Computed values

Crystal; System; Method; Remark; CBM depth below vacuum [eV]
BrClP₂Zr₂; 2D sheet; DFT-HSE06; doubtful: the step to a band edge, which was taken from another method's bands, may not hold here; 3.6
HfSSe; 2D sheet; DFT (LDA); doubtful; 5.3
Cu₂O₄S; 2D sheet; BLYP; -; 3.2
S₃SeW₂; 2D sheet, -0.5% uniaxial strain in its plane, at right angles to a shortest lattice vector; optB88-vdW; doubtful; 3.6